Calculated properties

With DFT (r2SCAN), we obtain for an O atom (bonded to 3 In and 1 Zn; 3.56 Å from the defect) at an O vacancy holding two H (charge 0; as two H on metals; the missing O was bonded to 3 In and 1 Zn; nearest metals In at 1.8 Å, Zn at 2.0 Å, In at 2.2 Å, In at 2.6 Å and Ga at 3.5 Å) in amorphous InGaZnO4 (a-InGaZnO4) (remark: such values missed their lab check; a learned potential made the glass; includes a lasting rearrangement of the glass) a quadrupole coupling C_Q of ¹⁷O of -1.80 MHz and a field-gradient asymmetry η of 0.89.
Calculations on the reaction O-[C4H12NSi]* + Ru(EtCp)(dmpd) → O-Ru(EtCp)* + [C4H12NSi]dmpd (Ru(EtCp)(dmpd) = (2,4-dimethylpentadienyl)(ethylcyclopentadienyl)ruthenium) at a full inhibitor layer of bis(dimethylamino)dimethylsilane (bound by SiMe2(NMe2)2 + H* → SiC4H12N* + C2H7N; 0.7 per nm²) on methylated a-SiO2 (SiOCH model) with 2.8 Si-CH3 and 1.4 OH per nm² (1.45 nm² of surface per supercell) with ωB97M-V//r2SCAN+rVV10 (remark: not checked against measurements; one patch of a glass that a learned potential made; the slab may have a lower form) yield a reaction energy (from the separated reactants to the adsorbed products) of 0.87 eV and a reaction energy (from the separated reactants to the separated products) of 2.84 eV.